* reaction Ni(iPr-amd)2(g) + 6 SiH2I2(g) → NiSi2(s) + 2 CH3CH(CH3)NC(CH3)NC(CH3)CH3(g) + 4 SiHI3(g) + 5 H2(g), iPr-amd: N,N'-diisopropylacetamidinate: RPBE//rev-vdW-DF2 (remark: this method missed its lab check, putting depositions too far uphill) ΔE_rxn (electronic) -0.74 eV, ΔG_rxn (200 °C, each gas at 1 bar) -3.56 eV, ΔG_rxn (300 °C, each gas at 1 bar) -4.05 eV, ΔG_rxn (400 °C, each gas at 1 bar) -4.56 eV
* ditantalum carbide in #164, Sc diffusion by exchange with a vacancy, on the Ta sublattice, in a pair with one Ta vacancy: optB86b-vdW on r²SCAN geometries (remark: not checked against measurements; activation energies built on it missed their lab check) in-plane migration barrier, (001) plane 3.47 eV, upper limit on the migration energy for diffusion in all three dimensions 6.10 eV, E_saddle,max (solute hops) − E_min (solute–vacancy pair) 3.29 eV
* gaseous Fe(OH)2, name: dihydroxoiron: G0W0@ωB97X-D3(BJ)//ωB97X-D3(BJ) (remark: not checked against measurements) vertical ionization energy from occupied level 13 (counted from the HOMO, degenerate levels as one) 16.1 eV, vertical ionization energy from occupied level 14 (counted from the HOMO, degenerate levels as one) 16.8 eV, vertical ionization energy from occupied level 15 (counted from the HOMO, degenerate levels as one) 17.4 eV, vertical ionization energy from occupied level 16 (counted from the HOMO, degenerate levels as one) 29.9 eV
* 2H-MoTe2 (P63/mmc) containing 1.6×10²¹ cm⁻³ substitutional F_Te defects (6.25% of Te sites), bulk vdW solid, neutral dopant array, undoped-host lattice parameters from r2SCAN+rVV10, site point group 3m, SOC off: HSE06 on r²SCAN+rVV10 geometries (remark: not checked against measurements) calculated intrinsic band gap of the host material 1.180 eV
* zinc-blende SiGe, O at an interstitial site adjacent to a Ga atom occupying a Si lattice site, ordered alloy, charge state -1: r2SCAN (remark: such values missed their lab check; one k-point can split like atoms by about 0.3 eV) Ge 2p binding energy shift relative to defect-free bulk in the initial-state approximation (single atom 1.1 Å from the defect centre) -0.62 eV, Si 2p binding energy shift relative to defect-free bulk in the initial-state approximation (single atom 2.7 Å from the defect centre) -0.21 eV, Si 2p binding-energy shift from the defect-free crystal in the initial-state approximation (average of 2 atoms 3.1 Å from the defect center) -0.46 eV, Ge 2p binding-energy shift from the defect-free crystal in the initial-state approximation (average of 2 atoms 3.2 Å from the defect center) -0.56 eV, initial-state Ge 2p BE shift vs. pristine bulk (one atom at 3.7 Å from the defect center, lower-valued of 2 distinct environments there) -0.57 eV, mean Ge 2p BE shift vs. defect-free bulk in the initial-state approximation (2 atoms 3.7 Å from the defect centre, higher-valued of 2 groups at this distance) -0.37 eV
* tetragonal strontium titanium trioxide in #140, Re atom occupying a Ti lattice site, charge +1, spin 1, about C1 symmetry, nucleus: O with 1 Re at 1.91 Å, 1 Ti at 2.07 Å and 2 Sr at 2.71 to 2.72 Å, 1.91 Å from the atom with the most spin, mean of 2 alike: r²SCAN on HSE06 geometries (remark: some of the distortion may be the host's own) atomic spin population (Voronoi partitioning) 0.072 electrons
* amorphous HfO2 with 6.7 OH per nm², surface Hf atom (bonded to 6 O, and to N of the adsorbate; 2.9 Å below the adsorbate-free surface's top heavy atom) beside intact adsorbed Mo(NMe2)4, coverage 0.84 per nm²: r²SCAN ΔSCF on r²SCAN+rVV10 geometries (remark: its lab check passed, but had no case like this; one small patch, and a learned potential made the glass; a lower magnetic state wasn't used; at best metastable, as a reacted form is lower; less sure, as electrons probably drifted into a level that the hole pulls down; less sure for a transition metal in a compound) hafnium 4f7/2 core-electron binding energy shift (ΔCEBE) from the same level in the substrate 0.21 eV, screening component of the substrate-referenced hafnium 4f7/2 binding-energy shift -0.21 eV
* Ir self-diffusion along the coincidence interface of Ir(111) with Ta-terminated WC-type TaN(0001), near-coincidence 16:13 cell, rotated through 13.9°, TaN layer under 2.7% and 2.7% in-plane strain: RPBE (remark: the same calculation in r2SCAN missed its lab check; an idealized interface) E_m^vac along [-101] for Ir 1.73 eV, E_m^vac along [1-21] for Ir 1.73 eV, diffusion barrier of the Ir self-interstitial along [-101] 2.25 eV, diffusion barrier of the Ir self-interstitial along [1-21] 2.25 eV
* niobium subnitride in #162, Sb diffusion by exchange with a vacancy, on the Nb sublattice, in a pair with one Nb vacancy: RPBE on r²SCAN geometries (remark: not checked against measurements; activation energies built on it missed their lab check) in-plane migration barrier, (001) plane 3.82 eV, upper limit on the migration energy for diffusion in all three dimensions 4.13 eV, E_saddle,max (solute hops) − E_min (solute–vacancy pair) 3.85 eV
* Ir in place of one Ni atom 2.0 Å below the ferromagnetic Ni(111) surface: rev-vdW-DF2 (remark: this method missed its lab check on pure metals) Ir-on-Ni substitutional formation energy E_form with chemical potentials from the elemental solids (Ni ferromagnetic) 0.19 eV, segregation energy E_seg with respect to the same type of site at a depth of 4.0 Å (negative if this site is favoured) 0.04 eV
* O vacancy with added H and Cl near the interface of SiO2 on Si(001) (model 2), at a depth of 0.8 Å in the Si from interface 1: r2SCAN (remark: one site in one model; this method missed its lab check) relaxed Si-H bond length, charge 0 1.501 angstrom, harmonic Si-H stretch wavenumber, charge state 0 2086 cm-1, Si-H stretching-mode wavenumber including anharmonicity, charge state 0 2006 cm-1, harmonic Si–²H stretching frequency, charge state 0 1501 cm-1, anharmonically corrected Si-D stretch wavenumber for charge state 0 1459 cm-1
* amorphous multicomponent oxide with In, Ga and Zn cations in a mole ratio of 2:1:3, O atom (bonded to 1 In, 1 Ga and 2 Zn at 1.88 to 2.20 Å), pristine structure from quench run 4: r2SCAN (remark: such values missed their lab check; a learned potential made the glass) ¹⁷O quadrupole coupling constant (C_Q) -3.09 MHz, EFG asymmetry parameter η 0.66
* reaction Al(CH3)(Cp)* → Al(CH3)* + (Cp)* on Al-terminated NiAl(100): RPBE//rev-vdW-DF2 (remark: an adsorbate's ring lies on the surface, and has nearly left its metal; no saddle, as the path falls straight to the products) peak energy of the proposed reaction pathway with respect to the adsorbed reactant 0.11 eV
* an O vacancy near the interface of ZrO2/SiO2 on Si(001), 1.8 Å into the amorphous ZrO2 from interface 3, the second interface of SiO2 with ZrO2, at a site bonded to 3 Zr: HSE06 (remark: one site in one model; the glass itself may hold the carrier; a lower structure may be missing; this method missed its lab check; includes rebonding) ΔQ = (Σ m_i ΔR_i²)^½ between charge states +2 and +1 5.9 amu^½ Å
* indium mononitride, Mn atom occupying an In lattice site, atoms exchanged with reservoirs of the pure elements: r²SCAN with HSE06 band edges (remark: an unsure finite-size correction; not checked against measurements) energy of defect formation with the Fermi level at the gap centre -1.28 eV, equilibrium charge state for a mid-gap Fermi level 2 e
* N on O's site near the interface of amorphous HfO2 on amorphous InGa3Zn2O8, 5.5 Å into the amorphous HfO2 from interface 1, at a site bonded to 4 Hf: HSE06 (remark: one site in one model; a metastable level; this method missed its lab check; includes rebonding) vertical transition level relative to the a-InGa3Zn2O8 valence band maximum, q = -1 → 0 1.02 eV, relaxation energy after the vertical transition from charge -1 to 0 1.44 eV, ΔQ = (Σ m_i ΔR_i²)^½ between charge states 0 and -1 13.6 amu^½ Å